First-principles data

Crystal	Symmetry	System	Functional	Remark	Result
HfO2	Pca2_1	complex of a N-on-O substitution and a Ta-on-Hf substitution, ground-state configuration in each charge state	DFT (r2SCAN)	the supercell may bias an open shell's anisotropy; not checked against measurements	slope of the formation energy with tensile biaxial strain in the (001) plane (charge -1, Fermi level at the valence band top) -14 meV/%; slope of the formation energy with tensile strain under uniaxial stress along [100] (charge -1, Fermi level at the valence band top) 26 meV/%
the reaction ZnF2* → ZnF* + F* on Pt(111)	-	-	r²SCAN+rVV10//rev-vdW-DF2	this method puts whole depositions too far uphill	reaction energy (each species adsorbed separately) 0.19 eV
CuAl	C2/m	F at a vacancy of Cu near Cu on Al's site, replacing one 2d Al atom, cell with β = 125°	DFT-PBEsol	not checked against measurements	formation energy relative to that of off-center F on Al's site, at the 2d Al site -0.63 eV
InP	F-43m	In-site Si at a perfect (undissociated) screw dislocation, Burgers vector 1/2⟨110⟩, line along ⟨110⟩, core structure: glide set, reconstructed with a double period, one defect per 16.7 Å of line	DFT (r2SCAN)	this method missed its lab check in Si	binding energy to the dislocation (positive if they attract, charge +1) 0.21 eV